First-principles data

bare (100) face of TiN, ZrCl4 adsorbed, 1.16 nm² supercell by r²SCAN+rVV10 → shortest Zr–N distance between the molecule and the surface (Zr in the molecule, N in the surface) 2.06 Å, shortest Cl–Ti distance between the molecule and the surface (Cl in the molecule, Ti in the surface) 2.57 Å, percentage elongation of the most stretched Zr-Cl bond of the adsorbate 7 %, Q_Bader(adsorbate) -0.74 e
Si(100)-(2×1)-H with singly H-terminated dimer atoms, reaction Si-H* + Hf(NEt2)4 → Si-Hf(NEt2)3* + HNEt2 (ligand exchange on a hydrogen-ended surface), 1.18 nm² surface cell by ωB97M-V//r²SCAN+rVV10 (remark: not checked against measurements; a lower path may exist) → ΔE‡_overall, largest rise from any state to a subsequent one, desorption step included 0.93 eV
C5F10O → CF3CFC(O)CF3 + CF3 (gas phase), parent molecule: perfluoro(3-methyl-2-butanone) by PBE0-D3(BJ)//ωB97X-D3(BJ) (remark: not checked against measurements) → bond strength (BDE, 0 K) 3.04 eV
F2 adsorbed on bare Ru(0001), coverage 0.99 per nm², reacted: split into 2 × F (on Ru), 1 F-F bond opened by r²SCAN+rVV10 → QTAIM net charge on the adsorbate's original atoms -1.33 e, ΔΦ_ads 0.22 eV
a-HfO2 slab with 6.7 surface OH per nm², reaction Hf(NMe2)4 → HfC8H24N4(H)* (in which the surface's O-H bond parts, with what it took from the surface in brackets; Hf(NMe2)4 = tetrakis(dimethylamido)hafnium) at a full inhibitor layer of ethanethiol (bound by EtSH + OH* → C2H5S* + H2O; 3.3 per nm²), 1.19 nm² supercell by ωB97M-V//r²SCAN+rVV10 (remark: not checked against measurements; an unconfirmed saddle; one patch of a glass that a learned potential made) → E_TS − E(separated reactants) -0.75 eV, reaction barrier from the adsorbed state 0.24 eV, change in transition-state energy due to the inhibitor (inhibited − uninhibited, most favorable site on each) 1.89 eV
half-Heusler SnAuMg, Fuchs–Sondheimer p = 0, no grain-boundary scattering, averaged over orientations by r²SCAN+SOC + a Boltzmann size-effect model (remark: not checked against measurements; its bulk resistivity comes from a calculation that missed its lab check) → thin-film resistivity at 295 K and 5 nm thickness 20.2 μΩ-cm, thin-film resistivity at 295 K and 10 nm thickness 14.6 μΩ-cm, thin-film resistivity at 295 K and 20 nm thickness 11.5 μΩ-cm, thin-film resistivity at 295 K and 50 nm thickness 9.60 μΩ-cm
wurtzite Al0.75Sc0.25N doped with 2.08% Lu on the cation sites, cell and ions relaxed to zero stress, single Al35Sc12LuN48 SQS cell by HSE06 on r²SCAN+rVV10 geometries (remark: this method missed its lab check) → computed band gap (counting any defect levels) 4.79 eV
gaseous HfCp2I2 by PBE0-D3(BJ) → magnitude of the dipole moment 5.23 D, highest occupied molecular orbital (HOMO) energy -6.58 eV, computed HOMO-LUMO energy gap 4.55 eV, zero point energy 450.2 kJ/mol, standard-state entropy at 298 K 504 J/(mol K), harmonic frequency of the mode with the highest IR intensity 838 1/cm
gaseous GaMe2(StBu), name: (tert-butanethiolato)dimethylgallium by ωB97X-D3(BJ) → ZPE 5.358 eV
methylated amorphous SiO2 (a model of SiOCH), with 2.8 Si-CH3 and 1.4 OH per nm², reaction O-H* + MoCp2H2 → O-MoH2(C5H5)* + CpH (MoCp2H2 = bis(cyclopentadienyl)dihydridomolybdenum), 1.45 nm² cell, gas at 10 Pa by transition-state theory on rev-vdW-DF2//r²SCAN+rVV10 (remark: this method missed its lab check on sticking probabilities; one patch of a glass that a learned potential made; the slab may have a lower form) → log10 of the net rate per site in s⁻¹ at 150 °C, ignoring competing reactions -13.1, log10 of the net rate per site in s⁻¹ at 250 °C, ignoring competing reactions -10.9, log10 of the net rate per site in s⁻¹ at 350 °C, ignoring competing reactions -9.4, log10 of the net rate per site in s⁻¹ at 450 °C, ignoring competing reactions -8.3
InGaZnO4 (amorphous, low density, 5.53 g/cm³), Zn atom (with a share of the trapped electrons; neighbours O at 2.01, 2.05 and 2.14 Å; nearest metal Ga at 2.42 Å; 3.24 Å from the defect) at interstitial H (charge -1; as a hydroxyl; nearest metals Zn at 2.4 Å, Zn at 2.6 Å, In at 2.8 Å, Zn at 3.2 Å and In at 3.3 Å) by r²SCAN ΔSCF (remark: not checked against measurements; a learned potential made the glass; metals trap two of the electrons, and in HSE06 such forms are almost never as stable as charge +1; without the cell's charged background, about 0.2 eV higher per unit of positive charge) → core-electron binding energy shift ΔCEBE of Zn 2p from the Zn mean in the defect-free film 0.01 eV
thermal ALD of RhAl on Al/Rh-terminated RhAl(110) from Rh(CH2CHCH2)3, then Al(CH3)2Cl, then H2, doses: 10 Pa for 2 s then 100 Pa for 10 s then 100 Pa for 10 s, with 5 s purges by a mean-field microkinetic model on optB88-vdW//rev-vdW-DF2 (worse than guessing on published processes) (remark: this model missed its lab check; the model has no sink for the precursor's carbon, so any that stays limits growth; self-limited growth, with solid C favoured) → net growth per cycle of aluminum at a deposition temperature of 200 °C 1.5 atoms/nm², net growth per cycle of rhodium at a deposition temperature of 200 °C 1.5 atoms/nm²
polar orthorhombic (Pca21) ZrO2 with Ba on 3.12% of the cation sites and compensating vacancies on 1.56% of the O sites, Zr31BaO63 SQS (one configuration), (001) film strained biaxially by +1%, collective polarization reversal, anions crossing the cation planes, Pbcm-mediated by PBEsol (remark: not checked against measurements) → transition-state energy for polarization switching, relative to the initial polar state 134.3 meV per formula unit, reaction energy of polarization switching, E_final − E_initial, without dopant rearrangement -0.1 meV per formula unit, half the switched polarization along c 64.9 μC/cm2
a Si dangling bond (backed by two O and one Si) near the interface of SiO2 on Si(001) (model 2), 0.9 Å into the amorphous SiO2 from interface 1, total charge 0, reaction: Si-H + H2O → Si-OH + H2 by r²SCAN + transition-state theory with a kT/h prefactor (remark: one path at one site in one model; the products have a lower arrangement; not checked against measurements) → log10(k_rev/s⁻¹) with zero-point energy correction at 125 °C -4.5, log10(k_rev/s⁻¹) with zero-point energy correction at 400 °C 2.9
in-plane diffusion of the Ru self-interstitial at the Σ5 (210)[001] symmetric tilt GB of CsCl-type RuAl by RPBE (remark: not checked against measurements; the defect's lowest form includes an antisite, and might come apart) → defect segregation energy with respect to bulk RuAl (negative = bound) -2.76 eV
4H-SiC (P63mc), Cd on Si's site, on the hexagonal site of Si, net spin 2 μB at charge 0 and 1 μB at charge -1 by r²SCAN + one-dimensional multiphonon theory with HSE06 coupling (remark: from an extrapolated curve; other routes probably dominate; such values missed their lab check badly, and real capture can be far faster) → σ_p (direct multiphonon, 300 K, q = -1) 2.4e-15 cm²
a parallel bilayer of BN with its upper layer shifted 1/6 of the cell's long diagonal from Ab Ab stacking, under a vertical pressure of 0.5 GPa, sites lettered from the bottom, anions in capitals, Ab Bc is at 1/3 by r²SCAN+rVV10 (remark: not checked against measurements) → energy (enthalpy) relative to Ab Bc stacking 17.92 meV per unit cell, interlayer separation measured between the facing planes of atoms 3.386 Å, ΔV (top vacuum − bottom vacuum) 31.1 mV
free-standing graphene sheet with a six-atom vacancy (one ring), O substituted at its 6 edge sites and one Cl2 molecule on top by transition-state theory on rev-vdW-DF2 on r²SCAN+rVV10 geometries (remark: not checked against measurements; rough, by a factor of ten or more; no tunnelling) → log₁₀ of the per-pore translocation rate in s⁻¹ from gas at 25 °C and 1 bar -3.9, log₁₀ of the per-pore translocation rate in s⁻¹ from gas at 400 °C and 1 bar 1.1
O interstitial in amorphous In-Ga-O (In:Ga = 1:2), site with a peroxide configuration at q = 0, O–Ga and O–In bonds of 1.95 and 2.25 Å on one O and 1.97 and 2.30 Å on the other, respectively by HSE06 (relaxed in HSE06) (remark: a learned potential made the glass; not checked against measurements, and a related check on crystals missed; one site in one model; includes a lasting rearrangement of the glass; a lower form of another sort isn't counted) → (0/1-) CTL below the CBM 0.79 eV, (1-/2-) CTL below the CBM 1.70 eV, acceptor ionization energy (0/1-) 2.07 eV, (1-/2-) CTL above the VBM 1.16 eV
free-standing monolayer 1H-MoSe2 with two neighbouring empty Se columns, in a periodic sheet of 77 atoms by r²SCAN+rVV10 → highest occupied molecular orbital (HOMO) energy with respect to vacuum -5.41 eV, LUMO level (vacuum level = 0) -4.77 eV
MoCp(CO)2(NO) adsorbed on Mo(321) precovered with 1.8 (Cp) per nm², 1.67 nm² cell by rev-vdW-DF2 (remark: an adsorbed state may be short-lived) → d_max(C-O) within the adsorbate 1.41 Å, r(Mo–N) within the adsorbate 2.07 Å, r(N–O) within the adsorbate 1.47 Å
F substitutional at the Te site of freestanding single-layer 2H-WTe2 by HSE06 (remark: a lower bound, as the guest's own compounds aren't counted; not checked against measurements) → formation energy of the neutral defect under W-rich conditions, with μ_F referenced to F2 gas -0.82 eV, formation energy of the neutral defect under Te-rich conditions, with μ_F referenced to F2 gas -0.62 eV
alpha-Si3N4 (P31c), Ba on Si's site, on the 6c site with 4 N neighbours at a mean 1.74 Å by r²SCAN with HSE06 band edges + a polaron self-interaction correction (remark: a charge may not be stable; such peaks were too low in GaN) → emission peak energy for radiative electron capture in charge state -1 2.08 eV
substrate-free ZrO2 film 6 cation layers thick, cut parallel to the (110) plane of the tetragonal P42/nmc crystal, (a, b, c) = (3.6, 3.6, 5.2) Å for indexing, 2:1 F-for-O exchange on both faces, 2 O replaced per face per 26 Å² cell by HSE06 on r²SCAN+rVV10 geometries (remark: not checked against measurements; it may have no barrier to the lower form; only metastable; the k-mesh can miss a band edge) → χ (from bulk CBM, face with higher E_vac) 3.38 eV, electron affinity measured from the bulk E_C to the lower of the two surface vacuum levels 3.25 eV
interstitial chlorine in amorphous indium gallium zinc oxide (In:Ga:Zn = 1:3:2), E_F − E_CBM = 0, Δμ = 0 with respect to ½Cl2 by HSE06 (relaxed in HSE06) (remark: a learned potential made the glass; not checked against measurements) → standard deviation of the defect formation energy across sites (q = -1) 0.36 eV
MgO (Fm-3m), Re on Mg's site by r²SCAN with HSE06 band edges (remark: spin-orbit coupling matters here, and is left out; less sure for a partly filled d or f shell; the host's gap may be too narrow) → (2+/1+) CTL above the VBM 3.61 eV, (2+/1+) CTL below the CBM 2.93 eV, (1+/0) CTL above the VBM 4.59 eV, donor ionization energy (1+/0) 1.95 eV, acceptor ionization energy (0/1-) 5.51 eV, (0/1-) CTL below the CBM 1.02 eV
MoO(NH2)(OH) adsorbed on Mo/N-terminated β-Mo2N(001) by rev-vdW-DF2 → Bader net charge Q_ads -0.87 e, work function shift on adsorption at 1 adsorbate per 1.08 nm² -0.14 eV, maximum harmonic vibrational wavenumber of the adsorbate 3515 1/cm
CsCl-type CuY by RPBE + Boltzmann transport with electron-phonon scattering (remark: the same calculation in r2SCAN missed its lab check on Hall coefficients for a constant mean free path) → ordinary R_H at 295 K (low-field limit, negative if electron-like) 1.83 ×10⁻¹⁰ m³/C, Hall mobility limited by electron-phonon scattering at T = 295 K 11 cm²/(V s)
O2 adsorbed at the bare (111) facet of Cu2O, undissociated, 0.81 molecules/nm² by r²SCAN+rVV10 → sum of the net atomic Bader charges over the adsorbate -0.79 e, adsorption-induced change in vacuum level, ΔE_vac 0.34 eV, modulus of the adsorbate's Hirshfeld-projected spin magnetic moment 0.87 μ_B
P42/nmc tetragonal HfO2, Pr on 6.25% of cation sites, compensating O vacancies on 1.56% of O sites, cell and ions relaxed to zero stress, single Hf30Pr2O63 SQS cell by PBEsol (remark: the same calculation in r2SCAN+rVV10 missed its lab check; the tetragonal cell is distorted, and is tetragonal only on average; the cell is held, and may deform if free; linear only in small fields) → ε_r^S (static, mean) 39.0, minimum principal value of the static relative permittivity tensor at fixed strain 21.6, middle eigenvalue of the static dielectric tensor at fixed strain 39.7, largest principal static dielectric constant at fixed strain 55.8
the reaction SiCl* + H* → HCl* + Si* on Co/Si-terminated CoSi(100) precovered with 16.2 Si per nm², 1.17 nm² cell by RPBE//rev-vdW-DF2 (remark: the barrier may be far too high, as the path may not begin at the reactant's lowest pose; the surface itself rearranges; the layer rearranges into a lower form than its reference; the layer is metastable; it binds differently on the clean surface) → change in apparent activation energy relative to the clean surface, both measured from the gas phase 0.06 eV
bare Ru(0001) versus amorphous SiO2 with 4.1 Si-CH3 per nm², initial uptake of tricarbonyl(trimethylenemethane)ruthenium after the inhibitor (dimethylamino)trimethylsilane (100 Pa; a layer with a one-molecule gap in each cell wherever it stays), at 10 Pa precursor by transition-state theory on optB88-vdW//r²SCAN+rVV10 (no better than guessing on published processes) (remark: r2SCAN+rVV10 missed its lab check on sticking probabilities; first steps on ideal surfaces, not a film's selectivity; one patch of a glass that a learned potential made; the slab may have a lower form; this approach missed its lab check on selectivity; uptake on Ru(0001) may be too high; uptake on methylated SiO2 may be too low) → log10 of the uptake rate on Ru(0001) over that on methylated SiO2 (150 °C) 15.5, log10 of the uptake rate on Ru(0001) over that on methylated SiO2 (250 °C) 12.9, log10 of the uptake rate on Ru(0001) over that on methylated SiO2 (350 °C) 11.2